Bi3S3Sb5Se7Te2 (No. 11)
functional: r²SCAN+rVV10
ρ_calc: 5.99 g/cm³
formation energy with respect to competing phases: 39 meV atom⁻¹
energy of cohesion: 3.03 eV per atom

CuO6Sr2Ta (No. 148)
functional: r²SCAN+U
maximum local magnetic moment: 1.03 μ_B
Js: 0.00 T
FM stabilisation energy against the most favourable competing order: -84 meV per magnetic atom

V3Tc3MnRu (R3m), (12-38) surface
functional: r²SCAN+rVV10
specific surface energy: 3.5 J m⁻²

alpha-Cu2O7V2
functional: r²SCAN+U
largest altermagnetic splitting between spin-up and spin-down bands: 0.10 eV
average AM spin splitting: 0.017 eV
altermagnetic (AM) stabilisation energy ΔE = min(E_non-AM) − min(EAM): 0.5 meV per magnetic atom

Gd2MgO4 (No. 62)
functional: DFT (r2SCAN)
remark: the magnetic order is undecided
net magnetic moment μ: 0.0 μ_B/atom

AsCrCuO5 (No. 15)
functional: DFT (r2SCAN)
net magnetic moment μ: 0.2 μ_B/atom

Cs3RbCaCr3Br6Cl6 (R-3)
functional: r²SCAN+rVV10
net magnetic moment μ: 0.6 μ_B/atom

(310) Co3MnO8 surface (No. 65)
functional: DFT (r2SCAN)
specific surface energy: 1.3 J m⁻²

SnIrTeSe6 (P-31m)
functional: r²SCAN+rVV10
formation energy from the elements: -0.3 eV per atom

CsF13Zr3 (No. 166)
functional: r²SCAN+rVV10
formation energy from the elements: -4.0 eV per atom

B2Ir3Sc (No. 191)
functional: DFT (r2SCAN)
remark: the magnetic order is undecided
maximum local magnetic moment: 0.25 μ_B
Js: 0.00 T
abs(P(EF)): 0.00 %
FM stabilisation energy against the most favourable competing order: -1 meV per magnetic atom

Fe4Ir6Sn8Ta7Ti (No. 115)
functional: DFT (r2SCAN)
bulk modulus K: 183 GPa

AgCs2Cu2Fe2Se8Ta (No. 3)
functional: DFT (r2SCAN)
rigidity modulus: 12 GPa
elastic modulus (E): 30 GPa

CoMn2Y (No. 62)
functional: DFT (r2SCAN)
maximum local magnetic moment: 3.75 μ_B
Js: 0.00 T
abs(P(EF)): 0.00 %
FM stabilisation energy against the most favourable competing order: -7 meV per magnetic atom

GeS5V2 (No. 115)
functional: r²SCAN+rVV10
FM stabilisation energy against the most favourable competing order: -18 meV per magnetic atom

MnSi8W3 (No. 123), double counting: fixed, bands: r2scan, kelvin: 600
functional: r²SCAN+DMFT at 600 K with a fixed double counting
spectral weight on magnetic ions normalised to the total at the poorer edge of the DMFT energy gap, assigned 0 if there is no gap or a broad band sets it: 0.00 %